{"formula": "bilayer of MoSSe (S-Mo-Se from the bottom) on MoSSe (Se-Mo-S from the bottom) sliding from AbA BcB to AbA CaC stacking", "case": "sites lettered from the bottom, anions in capitals", "xc": "optB86b-vdW", "remark": "not checked against measurements; sensitive to the choice of valence shells", "interlayer binding energy [meV/Å^2]": 25.24, "interlayer slip barrier [meV per unit cell]": 16.88, "interlayer slip barrier per unit interface area [meV/Å^2]": 1.874, "max. interlayer shear stress [MPa]": 510}
{"formula": "a parallel bilayer of SnS2 on GaSe sliding from AbbA BcA to AbbA CaB stacking", "case": "sites lettered from the bottom, anions in capitals, strained to a common lattice", "xc": "optB86b-vdW", "remark": "not checked against measurements; sensitive to the choice of valence shells", "interlayer binding energy (in AbbA BcA stacking) [meV/Å²]": 19.60, "sliding barrier (out of AbbA BcA stacking) [meV per unit cell]": 19.91, "sliding barrier per area (out of AbbA BcA stacking) [meV/Å²]": 1.660, "sliding barrier (out of AbbA CaB stacking) [meV per unit cell]": 12.86, "peak interlayer shear stress (out of AbbA BcA stacking) [MPa]": 357}
{"formula": "5-layer stack of WSe2 in AbA BcB CaC BcB AbA stacking", "case": "sites lettered from the bottom, anions in capitals", "xc": "DFT-LDA", "remark": "not checked against measurements; the LDA lacks long-range dispersion", "interlayer binding energy per unit area per interface [meV/Å^2]": 12.45}
{"formula": "AbA/CaC/AcA-stacked 3-layer MoSe₂", "case": "sites lettered from the bottom, anions in capitals", "xc": "r2SCAN+rVV10", "remark": "not checked against measurements", "interlayer binding energy per unit area per interface [meV/Å^2]": 21.76, "electrostatic potential jump from the vacuum below to the vacuum above [mV]": 49.4, "vertical electric polarisation P_2D (upwards taken as positive) [pC/m]": 0.437}
{"formula": "a bilayer of α-In2Se3-type Ga2S3 (fourfold side down) on α-In2Se3-type Ga2S3 (fourfold side up) sliding from AcBbA BcCaB to AcBbA CaAbC stacking", "case": "sites lettered from the bottom, anions in capitals", "xc": "optB86b-vdW", "remark": "not checked against measurements; sensitive to the choice of valence shells", "interlayer binding energy [meV/Å^2]": 19.33, "max. interlayer shear stress [MPa]": 307}
{"formula": "5-layer stack of BN in Ab Ca Ab Bc Cb stacking", "case": "sites lettered from the bottom, anions in capitals", "xc": "DFT-LDA", "remark": "not checked against measurements; the LDA lacks long-range dispersion", "interlayer binding energy per unit area per interface [meV/Å^2]": 10.21}
{"formula": "bilayer of WSSe (S-W-Se from the bottom) on MoSe2 sliding from AbA BcB to AbA CaC stacking", "case": "sites lettered from the bottom, anions in capitals, strained to a common lattice", "xc": "r2SCAN+rVV10", "remark": "not checked against measurements", "interlayer binding energy (in AbA BcB stacking) [meV/Å²]": 21.64, "sliding barrier (out of AbA BcB stacking) [meV per unit cell]": 17.30, "sliding barrier per area (out of AbA BcB stacking) [meV/Å²]": 1.872, "E_barrier for sliding from AbA CaC [meV per unit cell]": 12.90, "peak interlayer shear stress (out of AbA BcB stacking) [MPa]": 485}
{"formula": "5-layer MoS₂ with AbA BcB AbA BaB AcA stacking", "case": "sites lettered from the bottom, anions in capitals", "xc": "DFT-LDA", "remark": "not checked against measurements; the LDA lacks long-range dispersion", "interlayer binding energy per unit area per interface [meV/Å^2]": 12.66}